Calculated properties

We ran r2SCAN+rVV10//rev-vdW-DF2 on AlHF2/W(110) (remark: the same calculation in rev-vdW-DF2 missed its lab check) and found that its energy of adsorption (negative = exothermic) is -2.92 eV and its formation energy, ΔE_form, using solid Al, HF gas and H2 gas as references is -5.09 eV.
We ran r2SCAN+rVV10 on HfO2 (polar orthorhombic, No. 29) doped with Sc and Ta on 3.12% and 3.12% of the cation sites respectively (σ = 0, Hf30ScTaO64 SQS (one configuration), homogeneous P reversal through Pbcm, O anions traversing the metal planes) (remark: not checked against measurements) and found that its transition-state energy for polarization switching, relative to the initial polar state is 166.3 meV per formula unit, its energy difference between the reversed and initial states at fixed dopant positions is -0.1 meV per formula unit and its Ps along c (ΔP/2) is 68.2 μC/cm2.
When the gas-phase reaction InH2(OMe) → InH + MeOH is calculated with PBE0-D3(BJ), the magnitude of the imaginary vibrational frequency at the first-order saddle point is 1290 1/cm, the breaking In-H bond length in the transition state is 1.768 angstrom, the breaking In-O bond length in the transition state is 2.173 angstrom and the transition-state O-H bond length (bond being formed) is 1.512 angstrom.
We ran HSE06 on r2SCAN geometries on an In atom (neighbours O at 2.07, 2.11 and 2.17 Å; nearest metal Zn at 2.95 Å; 1.64 Å from the defect) with the most spin in its sphere at an O vacancy (charge +1; the missing O was bonded to 1 In, 1 Ga and 2 Zn; nearest metals In at 1.6 Å, Zn at 2.3 Å, Zn at 2.5 Å, Ga at 2.7 Å and Zn at 3.5 Å) in amorphous mixed oxide of indium, gallium and zinc in the atomic proportions 1:1:2 (remark: not checked against measurements; a learned potential made the glass; this method's Ga and In couplings were 30 to 70% too small in two measured radicals; the isotropic part lacks core polarization; this form is never the stable one in HSE06) and found that its ¹¹⁵In Fermi contact hyperfine coupling is 5428 MHz, its ¹¹⁵In HFCC (smallest-magnitude principal component) is 5307 MHz, its A_mid(¹¹⁵In) (hyperfine principal value of intermediate magnitude) is 5312 MHz and its principal hyperfine parameter Aii of ¹¹⁵In (largest in magnitude) is 5665 MHz.
When the gas-phase reaction InMe2Br → InMe2 + Br is calculated with PBE0-D3(BJ), the length of the In-Br bond to the dissociating ligand before dissociation is 2.512 angstrom, the total Wiberg-Mayer bond order to the leaving ligand is 0.91, the relaxed force constant of the bond that breaks is 148 N/m, the Q_Bader(L), L = leaving ligand, reactant geometry is -0.61 e and the vertical electronic dissociation energy (unrelaxed fragments) is 399 kJ/mol.
We ran RPBE//rev-vdW-DF2 on PF3/RuAl(100) (Al-terminated) (remark: the same calculation in rev-vdW-DF2 missed its lab check on binding energies; an adsorbate has partly split; some starts fell apart, so it may be short-lived) and found that its harmonic Gibbs free energy of adsorption at 10 Pa and 200 °C is -0.10 eV, its harmonic Gibbs free energy of adsorption at 10 Pa and 300 °C is 0.13 eV and its harmonic Gibbs free energy of adsorption at 10 Pa and 400 °C is 0.36 eV.
We ran a collision-limit estimate on ωB97M-V//PBE0-D3(BJ) on the gas-phase reaction Rh(acac)(cod) → Rh(acac) + cod (acac: acetylacetonato, cod: 1,5-cyclooctadiene) (remark: not checked against measurements; unsure, as CCSD(T) disagrees; spin-contaminated; a ground state's spin is unsure) and found that its log10 of the upper limit to the high-pressure-limit rate constant (s⁻¹) at 200 °C is -17.6, its log10 of the upper limit to the high-pressure-limit rate constant (s⁻¹) at 300 °C is -10.9 and its log10 of the upper limit to the high-pressure-limit rate constant (s⁻¹) at 400 °C is -6.2.
When bis(acetylacetonato)dioxomolybdenum adsorbed on non-crystalline Ta2O5 with 4.7 surface OH groups per square nanometer (cell footprint 1.27 nm²) is calculated with HSE06-D3(BJ)//r2SCAN+rVV10 (remark: not checked against measurements; one patch of a glass that a learned potential made; the slab has a lower form), the adsorption energy for molecular (undissociated) adsorption, negative if favorable is -2.10 eV.
We ran ωB97X-D3(BJ) on gaseous SbF3⁻ (doublet, anion of: antimony trifluoride) and found that its smallest antimony–fluorine internuclear separation (central atom to ligand) is 1.943 angstrom, its longest Sb–F distance from the central atom to a ligand is 2.068 angstrom, its F-Sb-F bond angle (min.) is 85 degrees and its widest angle at antimony between two Sb–F bonds is 169 degrees.
We ran DFT-PBEsol on the solute W on the (110) surface of Mo in Im-3m (unreconstructed, with the step along [1-11], on the vicinal (5 4 -1) surface with terraces 11.5 Å wide, one W per 8.1 Å of step, with W in place of a top-layer Mo atom at the step's foot) and found that its atomic magnetic moment of tungsten is 0.0 Bohr magnetons.
When the reaction CHNH* → CH* + NH* on Si/Ti-terminated C54-TiSi2(131) (axes a < b < c) is calculated with harmonic transition-state theory on rev-vdW-DF2 (remark: this method missed its lab check on barriers), the log10 of the forward rate constant in s⁻¹ at 200 °C is 2.1, the log10 of the forward rate constant in s⁻¹ at 300 °C is 4.1, the log10 of the forward rate constant in s⁻¹ at 400 °C is 5.6 and the log10 of the reverse reaction rate per site in s⁻¹ at unit coverages and 300 °C is -5.6.
When the gas-phase reaction MnCp(CO)2(OH2) → MnCp(CO)(OH2) + CO is calculated with CCSD(T)//PBE0-D3(BJ) (remark: a ground state's spin is unsure; a large T1 diagnostic), the BDE at 298 K is 180.2 kJ/mol.
When wurtzite AlN alloyed with Dy at 16.7% of the cation sites (single-domain, fully relaxed Al40Dy8N48 supercell, one special quasi-random structure) is calculated with r2SCAN+rVV10 (remark: not checked against measurements), the C11 is 318 GPa, the C12 is 139 GPa, the C13 is 118 GPa, the C33 is 297 GPa and the C44 is 95 GPa.
When the reaction TiCpN* + H* → TiN* + CpH* on N/Ti-terminated TiN(100) is calculated with r2SCAN+rVV10//rev-vdW-DF2 (remark: this method puts whole depositions too far uphill), the energy of reaction with all species adsorbed separately is 2.23 eV.
When model 2 of the a-SiO2/a-InGaZnO4 interface with a nearby O vacancy and added S (z = 0.5 Å into amorphous InGaZnO4, with z = 0 at interface 1) is calculated with HISS (remark: one site in one model; includes a wider rearrangement of the stack; a lower structure may be missing; an unsure charge correction; not checked against measurements), the Eb(S) at EF = EV of a-InGaZnO4 (vs. free S atom, Eb > 0 means bound) is 3.56 eV.
When the complex formed by O-site C and H in an interstitial position in baddeleyite-type HfO2 (charge -1, on the O site with 4 Hf at 2.14 to 2.25 Å, atom: C with 1 H at 1.11 Å, 4 Hf at 2.16 to 2.25 Å and 4 O at 2.65 to 2.77 Å, part of the defect) is calculated with r2SCAN ΔSCF (remark: such values missed their lab check), the C 1s core-level binding energy shift relative to interstitial C in charge state +4 is -11.06 eV, the C 1s BE shift due to initial-state effects, relative to the C_i defect at q = +4 is -9.86 eV and the final-state screening term in ΔEB(C 1s) relative to C_i(q = +4) is -1.20 eV.
We ran DD-PBE0 on HSE06 geometries on B on Si's site next to C on N's site in β-Si3N4 in P63/m (charge +1, spin 1/2, on the N site with 3 Si at a mean 1.73 Å, about C1 symmetry, nucleus: Si with 4 N at 1.71 to 1.91 Å, 2.81 Å from the atom with the most spin) (remark: the isotropic part lacks core polarization) and found that its A_iso(²⁹Si) is -55.7 MHz and its ²⁹Si dipolar hyperfine coupling T (A∥ = a_iso + 2T) is -3.82 MHz.
We ran DD-r2SCAN on substitutional Pt in diamond cubic Si in Fd-3m, cubic (total spin moment of 1 μB in the +1 charge state and 0 μB in the 0 charge state) (remark: the spin is unsure; such values missed their lab check) and found that its spectral width of the emission at T = 0 K (h⁺ capture, initial q = 0) is 0.11 eV.
When a Cl atom (bonded to B; accepting 2 H bonds from O) of intact adsorbed BCl3 on non-crystalline InGaZnO4 carrying 6.9 OH per nm² of surface (surface concentration Γ = 0.86 nm⁻²) is calculated with r2SCAN on r2SCAN+rVV10 geometries (remark: one small patch, and a learned potential made the glass; the surface is metastable, as it has a lower form; a bond of the surface opens), the atoms-in-molecules (AIM) charge on Cl in the ground state is -0.72 e, the atoms-in-molecules (AIM) charge on Cl with the core vacancy present and its charge counted is 0.01 e and the core-hole-induced increase in the adsorbate's Bader electron count (overestimates CT) is 0.18.
We ran RPBE on the antiphase boundary on (1 0 0) with displacement vector 1/3[0 0 1] in C11b MoSi2 (remark: not checked against measurements) and found that its APB formation energy per unit area is 1.978 J m⁻².
We ran hybrid DFT (HSE06) on H_i near the a-Al2O3/a-InGaZnO4 interface (on the a-Al2O3 side, 0.1 Å from interface 2, bonds: 1 O at charge +1, 1 Ga at charge -1) (remark: one site in one model; one charge is only metastable; the H stays a proton, with its electrons on the stack's own atoms; this method missed its lab check) and found that its 0/-1 trap level above the valence band edge of amorphous InGaZnO4 is 2.78 eV, its trap level (0/-1) below EC of a-InGaZnO4 is -0.15 eV, its 0/-1 trap level above the valence band edge of amorphous Al2O3 is 2.64 eV and its trap level (0/-1) below EC of a-Al2O3 is 2.80 eV.
When the third intermediate in the aqueous cleavage of the Si-N bond of Si(NH2)3-NHSiH3 (a cluster model of silicon nitride) by HF with H3PO4 (3 further explicit waters, etchant at 1 mol/L, its parts already together, associative path; at this point: adduct) is calculated with B3LYP-D4/C-PCM, the Si-N bond distance (bond to the leaving group) is 1.769 angstrom.
We ran ωB97M-V//ωB97X-D3(BJ) on MoCl⁺ formation from gas-phase MoOCl (e⁻ + MoOCl → MoCl⁺ + O + 2e⁻) (remark: not checked against measurements; unsure, as CCSD(T) disagrees) and found that its Eth (thermochemical, 0 K) is 14.05 eV.
We ran r2SCAN+rVV10 on Cd single atom on pristine 1T-phase ZrS2 monolayer, free-standing (in its adsorbed configuration) (remark: this method missed its lab check) and found that its perpendicular distance from the mid-plane of the sheet is 3.64 angstrom.